DFT results

At the r2SCAN+rVV10 level, one CO2 molecule on free-standing monolayer h-BN with a ten-atom hole (two fused rings) whose 8 rim atoms each carry one H (the relaxed defect's two sides differ, and one is called the upper, at the transition state for passing through) shows a height of its centre of mass above the sheet's mid-plane of -0.36 Å, a lateral offset d∥ of the centre of mass relative to the defect centre of 0.17 Å, an acute angle between the molecule's axis and the sheet's normal of 31 degrees, a Bader charge of the molecule of -0.04 e, a shortest contact distance d_min from C in the molecule to H in the sheet of 2.45 Å and a shortest contact distance d_min from O in the molecule to H in the sheet of 2.48 Å.